Calculated properties

TiVNi2Si3Ge [No. 12] by DFT (PBEsol) (remark: doubtful: the cell and its end members may not have kept one structure) => mixing energy relative to TiVNi2Si4 and TiVNi2Ge4 in the I4/mmm structure 13.69 meV atom⁻¹
TiVNi2SiGe3 [No. 12] by DFT (PBEsol) (remark: doubtful: the cell and its end members may not have kept one structure) => mixing energy relative to TiVNi2Si4 and TiVNi2Ge4 in the I4/mmm structure 10.44 meV atom⁻¹